First-principles data

compound	symmetry	method	absorption cross section per unit volume of a small sphere in water from 400 to 700 nm [μm²/μm³]	absorption cross section per unit volume of a small sphere in water from 700 to 1350 nm [μm²/μm³]
Co2TiIn	P4/mmm	r2SCAN	8.8	3.7
Hf3Zr3PtBi2	P-62m	r2SCAN	15	4.2
CaIrSi2	Cmcm	r2SCAN	22	8.0
C54 TiGe2	Fddd	r2SCAN	9.8	4.9
ScPt2Sn	Pmmn	r2SCAN	16	5.4
PrIrGe	Pnma	r2SCAN	12	4.9
Ba6Sr2RhAu	Fm-3m	r2SCAN	38	9.0
CuAg5Zn2	Amm2	r2SCAN	25	1.1
Mg5In2Ga2	Cmce	r2SCAN	8.6	2.1
CaY2Zn9	R-3m	r2SCAN	20	4.2
Pd2HfGa	Pmmn	r2SCAN	13	4.8
YMg2	Pnma	r2SCAN	20	5.9
Nb12RuSn3	Pmmm	r2SCAN	12	3.2
YScRh	P-62m	r2SCAN	15	6.3
Sc3HfIr4	I4/mmm	r2SCAN	19	5.7
Y4PtPSe2	P2/m	r2SCAN	11	17